Q: What does r2SCAN meta-GGA give for KNiFeF6 (potassium nickel iron fluoride) [P4_2/mmc]?
A: The density is 3.65 g/cm3, the formation energy with respect to competing phases is 22 meV atom⁻¹ and the cohesive energy is 4.33 eV/atom.

Q: What does r2SCAN meta-GGA give for Rb2PbO3 [Cmc21]?
A: The density is 5.77 g/cm3, the formation energy with respect to competing phases is -43 meV atom⁻¹ and the cohesive energy is 3.49 eV/atom.
Measurements on Rb2PbO3 (Pnma) find a density of 5.69 g/cm³ (directly measured, not X-ray density).